Within r²SCAN+rVV10, Rb2AgVSe4 (Fddd) is found to have a mean Rb on-site force constant of 28 N/m, a mean Ag on-site force constant of 70 N/m, a mean V on-site force constant of 312 N/m and a mean Se on-site force constant of 113 N/m. Pt8In2As (P4/mmm) was studied in r2SCAN, where its mean Pt on-site force constant equals 147 N/m, its mean In on-site force constant equals 135 N/m and its mean As on-site force constant equals 173 N/m. Within r2SCAN, Sr3W2O9 (C2/c) is found to have a mean Sr on-site force constant of 99 N/m, a mean W on-site force constant of 731 N/m and a mean O on-site force constant of 228 N/m. Within r²SCAN+U, MnP2O7 (P-1) is found to have a mean Mn on-site force constant of 494 N/m, a mean P on-site force constant of 957 N/m and a mean O on-site force constant of 375 N/m.